Simulation summary

1. LaTiP2O8 in C2, substitutional Cl on the O site (site 4 of 4), 1 of 32 replaced: TM net spin magnetic moment per cell 5 μ_B, largest atomic spin magnetic moment 1.308 μ_B
2. BaSi2 in P4332, As substituting for Si, 1 in 16: HSE06 (remark: doubtful) net spin magnetic moment per cell 0.500 μ_B, largest atomic spin magnetic moment 0.028 μ_B
3. CoPO4 in Pnma, Ni substituting for Co, 12.5% Ni: r²SCAN (remark: not the ground state; doubtful: two programs disagree under PBEsol) net spin magnetic moment per cell 29 μ_B
4. Ni2GeO4 in Fd-3m, substitutional Au on the Ni site, 1 of 8 replaced: r²SCAN (remark: doubtful: the moment doesn't fit the electron count, so bands are partly filled on this k-mesh) net spin magnetic moment per cell 14.88 μ_B, largest atomic spin magnetic moment 1.683 μ_B
5. CsCrI3 in Pbcn, Se substituting for I (site 1 of 2), 1 in 24: PBEsol net spin magnetic moment per cell 31 μ_B, largest atomic spin magnetic moment 3.711 μ_B
6. Ca2MnO3 in P-3m1, Bi substituting for Mn, 1 in 4: PBEsol+SOC (remark: doubtful: the moment doesn't fit the electron count, so bands are partly filled on this k-mesh) net spin magnetic moment per cell 14.89 μ_B, largest atomic spin magnetic moment 4.400 μ_B, maximum absolute site-resolved orbital moment m_orb 0.006 μ_B
7. ScGaAlN3 in P3m1, substitutional Ti on the Sc site, 1 of 4 replaced: PBEsol (remark: doubtful) net spin magnetic moment per cell 0.122 μ_B, largest atomic spin magnetic moment 0.066 μ_B
8. CuGaCl2I2 in P1, substitutional Te on the Cl site (site 1 of 2), 1 of 12 replaced: r2SCAN+D4 net spin magnetic moment per cell 1 μ_B, largest atomic spin magnetic moment 0.329 μ_B
9. rhombohedral BiFeO3 in R3c, Be substituting for Bi, 1 in 8: PBEsol+SOC net spin magnetic moment per cell 0.997 μ_B, largest atomic spin magnetic moment 3.622 μ_B, maximum absolute site-resolved orbital moment m_orb 0.026 μ_B
10. NaHgPO4 in Cmcm, substitutional Si on the P site, 1 of 4 replaced: r2SCAN+D3(BJ) net spin magnetic moment per cell 0.998 μ_B, largest atomic spin magnetic moment 0.312 μ_B
11. MgZn2S3 in I-4m2, As substituting for S (next to 4 Zn), 6.67% As: PBEsol net spin magnetic moment per cell 0.970 μ_B, largest atomic spin magnetic moment 0.267 μ_B
12. Cs2Ba3Cu2Sb2S10 in P-1, substitutional Ge on the Sb site, 1 of 4 replaced: PBEsol (remark: doubtful: the moment doesn't fit the electron count, so bands are partly filled on this k-mesh) net spin magnetic moment per cell 0.844 μ_B, largest atomic spin magnetic moment 0.102 μ_B
13. TaVO5 in Pnma, substitutional C on the O site (site 3 of 4), 1 of 20 replaced: BEEF-vdW net spin magnetic moment per cell 2 μ_B
14. AlBN2 in P3m1, substitutional Ge on the B site, 1 of 9 replaced: r²SCAN net spin magnetic moment per cell 0.999 μ_B, largest atomic spin magnetic moment 0.195 μ_B
15. Rb3FeO3 in C2/m, substitutional Ni on the Fe site, 1 of 4 replaced: PBEsol net spin magnetic moment per cell 2 μ_B, largest atomic spin magnetic moment 3.373 μ_B
16. beta-KP2SbSe6 in P21, Sr substituting for K, 1 in 4: PBEsol net spin magnetic moment per cell 1 μ_B, largest atomic spin magnetic moment 0.218 μ_B
17. CaI2 in R-3m, substitutional Te on the I site, 1 of 24 replaced: LDA net spin magnetic moment per cell 1 μ_B
18. Ba2Lu2O5 in P4/mmm, substitutional Cl on the O site (6-fold site), 1 of 20 replaced: TM (remark: doubtful) net spin magnetic moment per cell 0.111 μ_B, largest atomic spin magnetic moment 0.011 μ_B
19. CsRbHgTe in F-43m, substitutional Sb on the Te site, 1 of 8 replaced: AM05 net spin magnetic moment per cell 0.999 μ_B
20. ordered In0.875Ga0.125Se0.625S0.375 in P3m1, substitutional Cl on the S site (site 3 of 3), 1 of 12 replaced: rVV10 (remark: doubtful: the moment doesn't fit the electron count, so bands are partly filled on this k-mesh) net spin magnetic moment per cell 0.556 μ_B, largest atomic spin magnetic moment 0.061 μ_B
21. Sn2TiO4 in P42/mbc, Cu substituting for Sn, 1 in 8: DD-r2SCANH (remark: doubtful) net spin magnetic moment per cell 0.000 μ_B, largest atomic spin magnetic moment 0.268 μ_B
22. CuSO4, neutral Cu vacancy in a sheet, 24-atom cell: LDA net spin magnetic moment per cell 1 μ_B, largest atomic spin magnetic moment 0.554 μ_B
23. ordered Cd0.75Zn0.25S0.5Te0.5 in Pmm2, neutral Cd-site vacancy (next to 4 Te), 32-atom simulation cell: TASK (remark: doubtful: the moment doesn't fit the electron count, so bands are partly filled on this k-mesh) net spin magnetic moment per cell 0.667 μ_B, largest atomic spin magnetic moment 0.155 μ_B
24. ordered In0.125Ga0.75Al0.125N in F-43m, neutral Ga-site vacancy, 32-atom simulation cell: PBEsol+SOC (remark: doubtful: the moment doesn't fit the electron count, so bands are partly filled on this k-mesh) net spin magnetic moment per cell 1.602 μ_B, largest atomic spin magnetic moment 0.329 μ_B, maximum absolute site-resolved orbital moment m_orb 0.000 μ_B